formula  method  remark  result
V$_{6}$Si$_{5}$(110)/Ca$_{2}$Ge(100), coincidence cell 2  r2SCAN+rVV10  this method failed a lab check: work of separation  work of separation 1.78 J/m²
TaO$_{2}$(110)/Sr$_{3}$Ti$_{2}$O$_{7}$(001)  r2SCAN+rVV10  -  shortest distance across 1.83 Å; interface dipole 2.19 eV
Ti$_{6}$O(0001)/hexagonal MoS$_{2}$(0001)  r2SCAN+rVV10  -  shortest distance across 2.32 Å; interface dipole -0.473 eV
P3121 Se(10-10) on Pca21 HfO2(110)  r2SCAN+rVV10 with HSE06 band edges  -  valence offset (film less substrate) 2.09 eV; conduction offset (film less substrate) -2.38 eV